Calculated properties

Task: estimate the SevenNet-0 (machine-learned potential) result for a (001)-oriented surface of palladium (11.7 Å thick).
Answer: surface energy per unit area 1.24 J m-2
Experiment gives Pd (fcc, Fm-3m) a mean surface energy of 2.1 J/m².